Computed values

Compound & Symmetry & Theory & Remark & Result \\
\hline
Co$_5$Ni$_4$Cu$_3$ & Cm, no. 8 & MACE-MPA-0 (machine-learned potential) & - & VRH shear modulus G 78.97 GPa; VRH-averaged elastic modulus E 206.1 GPa; Poisson's ratio from the Hill-averaged bulk and shear moduli 0.305; longitudinal sound speed in the polycrystalline material 5.623 km s⁻¹; shear sound speed (polycrystalline) 2.978 km s⁻¹; Debye temperature Θ$_D$ from the average sound velocity 443.0 K \\
Cu7Au & P-6m2 & PET-MAD-S 1.6 (machine-learned potential) & - & VRH shear modulus G 46.86 GPa; VRH-averaged elastic modulus E 126.1 GPa; highest zone-center phonon frequency of the computed cell 237.1 cm-1; ΔE$_{mix}$ vs. P63/mmc Cu and P63/mmc Au 1.594 meV/atom; Poisson's ratio from the Hill-averaged bulk and shear moduli 0.346; longitudinal sound speed in the polycrystalline material 4.294 km s⁻¹ \\
rubidium hexachlorozirconate (Rb$_2$ZrCl$_6$) & I4/m, no. 87 & HSE06 hybrid DFT & - & VRH shear modulus G 2.89 GPa; VRH-averaged elastic modulus E 7.70 GPa; single-crystal elastic constant C11 15.11 GPa; single-crystal elastic constant C12 4.33 GPa; single-crystal elastic constant C13 5.01 GPa; single-crystal elastic constant C33 10.14 GPa \\
Ca$_3$Ir$_2$Ge$_4$ & C2/m, no. 12 & SevenNet-l3i5 (machine-learned potential) & - & VRH shear modulus G 24.99 GPa; VRH-averaged elastic modulus E 66.97 GPa; Poisson's ratio from the Hill-averaged bulk and shear moduli 0.340; longitudinal sound speed in the polycrystalline material 3.850 km s⁻¹; shear sound speed (polycrystalline) 1.895 km s⁻¹; Debye temperature Θ$_D$ from the average sound velocity 229.3 K \\
Al$_2$TaNbO$_8$ & P2, no. 3 & MACE-MPA-0+D3(BJ) (machine-learned potential) & - & VRH shear modulus G 88.95 GPa; VRH-averaged elastic modulus E 231.8 GPa; highest zone-center phonon frequency of the computed cell 812.1 cm-1; Poisson's ratio from the Hill-averaged bulk and shear moduli 0.303; longitudinal sound speed in the polycrystalline material 7.141 km s⁻¹; shear sound speed (polycrystalline) 3.796 km s⁻¹ \\
BaAgBiSe$_3$ & P2$_1$/m, no. 11 & DFT (PBEsol) & - & VRH shear modulus G 21.29 GPa; VRH-averaged elastic modulus E 54.32 GPa; Poisson's ratio from the Hill-averaged bulk and shear moduli 0.276; longitudinal sound speed in the polycrystalline material 3.175 km s⁻¹; shear sound speed (polycrystalline) 1.767 km s⁻¹ \\
Sc$_3$Pt$_4$In & R$\bar{3}$m, no. 166 & PET-OMat-S (machine-learned potential) & - & VRH shear modulus G 34.63 GPa; VRH-averaged elastic modulus E 95.50 GPa; single-crystal elastic constant C11 195.3 GPa; single-crystal elastic constant C12 114.6 GPa; single-crystal elastic constant C13 94.40 GPa; single-crystal elastic constant C33 187.1 GPa \\
Li$_4$ScIn$_3$Te$_8$ & C2/m, no. 12 & PET-OMAD-S (machine-learned potential) & - & VRH shear modulus G 14.54 GPa; VRH-averaged elastic modulus E 38.76 GPa; highest zone-center phonon frequency of the computed cell 285.0 cm-1; energy relative to the composition-weighted average of LiScTe$_2$ and LiInTe$_2$ in their Pnnm forms 9.491 meV/atom; Poisson's ratio from the Hill-averaged bulk and shear moduli 0.333; longitudinal sound speed in the polycrystalline material 3.190 km s⁻¹ \\
Ti$_5$RhPd$_4$ & P4/mmm, no. 123 & PET-OMat-S (machine-learned potential) & - & VRH shear modulus G 48.78 GPa; VRH-averaged elastic modulus E 132.1 GPa; single-crystal elastic constant C11 203.0 GPa; single-crystal elastic constant C12 110.7 GPa; single-crystal elastic constant C13 125.8 GPa; single-crystal elastic constant C33 234.1 GPa \\
AuCu$_2$Zn & F222, no. 22 & PET-MAD-S 1.6 (machine-learned potential) & - & VRH shear modulus G 44.48 GPa; VRH-averaged elastic modulus E 119.4 GPa; single-crystal elastic constant C11 159.6 GPa; single-crystal elastic constant C12 108.7 GPa; single-crystal elastic constant C13 109.1 GPa; single-crystal elastic constant C33 164.9 GPa \\
CdSiPAs & I2$_1$2$_1$2$_1$, no. 24 & r2SCAN meta-GGA & - & VRH shear modulus G 38.51 GPa; VRH-averaged elastic modulus E 98.80 GPa; Poisson's ratio from the Hill-averaged bulk and shear moduli 0.283; longitudinal sound speed in the polycrystalline material 5.293 km s⁻¹; shear sound speed (polycrystalline) 2.913 km s⁻¹; Debye temperature Θ$_D$ from the average sound velocity 342.2 K \\
nadorite (PbSbO$_2$Cl) & - & r2SCAN meta-GGA & - & VRH shear modulus G 26.40 GPa; VRH-averaged elastic modulus E 68.49 GPa; Poisson's ratio from the Hill-averaged bulk and shear moduli 0.297; longitudinal sound speed in the polycrystalline material 3.632 km s⁻¹; shear sound speed (polycrystalline) 1.951 km s⁻¹; Debye temperature Θ$_D$ from the average sound velocity 243.1 K \\
Cs$_8$S$_2$TeSe & C2/m, no. 12 & MACE-MPA-0 (machine-learned potential) & - & VRH shear modulus G 6.97 GPa; VRH-averaged elastic modulus E 18.26 GPa; highest zone-center phonon frequency of the computed cell 117.4 cm-1; energy relative to the composition-weighted average of Cs$_4$SSe and Cs$_4$STe in their R$\bar{3}$m forms 0.945 meV/atom; Poisson's ratio from the Hill-averaged bulk and shear moduli 0.309; longitudinal sound speed in the polycrystalline material 2.631 km s⁻¹ \\
Mg3Se2Te & Cc & DFT (PBEsol) & - & VRH shear modulus G 13.73 GPa; VRH-averaged elastic modulus E 37.25 GPa; Poisson's ratio from the Hill-averaged bulk and shear moduli 0.357; longitudinal sound speed in the polycrystalline material 4.196 km s⁻¹; shear sound speed (polycrystalline) 1.981 km s⁻¹ \\
Ti$_3$WNi$_2$ & P4/mmm, no. 123 & EAM (force field) & doubtful: it relaxed to a cell whose proportions differ from the given one's by over 8% & VRH shear modulus G 59.13 GPa; VRH-averaged elastic modulus E 156.8 GPa; single-crystal elastic constant C11 198.7 GPa; single-crystal elastic constant C12 127.6 GPa; single-crystal elastic constant C13 131.6 GPa; single-crystal elastic constant C33 175.9 GPa \\
AlFeNi$_2$C & P4/mmm, no. 123 & SevenNet-l3i5 (machine-learned potential) & - & VRH shear modulus G 72.94 GPa; VRH-averaged elastic modulus E 197.4 GPa; single-crystal elastic constant C11 385.3 GPa; single-crystal elastic constant C12 101.7 GPa; single-crystal elastic constant C13 142.9 GPa; single-crystal elastic constant C33 500.1 GPa \\